With r2SCAN, we obtain for TaCoNiPt in Pmmm a closest Ni–Pt contact distance of 2.61 Å and a closest Ta–Co contact distance of 2.61 Å.
With r2SCAN+rVV10, we obtain for CuRbScSe<sub>3</sub> in Cmcm, #63 a closest Cu–Se contact distance of 2.38 Å, a closest Sc–Se contact distance of 2.70 Å and a closest Rb–Se contact distance of 3.41 Å.
With r2SCAN, we obtain for Au<sub>2</sub>BaCaGa<sub>2</sub> in P-3m1, #164 a closest Au–Ga contact distance of 2.66 Å, a closest Ca–Au contact distance of 3.11 Å and a closest Ba–Ga contact distance of 3.60 Å.
Calculations on OZr<sub>2</sub> in Pnnm, #58 with r2SCAN yield a closest Zr–O contact distance of 2.29 Å.